DFT results

Formula & Symmetry & System & Method & Result \\
\hline
LaMn6Sn4Ge2 & P6/mmm & (10-11) surface, 12.2 Å film & LDA & net magnetization 1.14 μB per atom \\
ordered PbS$_{0.2}$Te$_{0.8}$ & R$\bar{3}$m, #166 & (11$\bar{2}$0) facet, 4.5 Å thick film & r²SCAN & ionization potential (IP) 4.90 eV \\